First-principles data

formula, space group, system, theory, calculated band gap [eV]
Hg2 I4 Rb2 Sn1(101) surface, I4/mmm, 12.5 Å film, DFT-HSE06, 1.0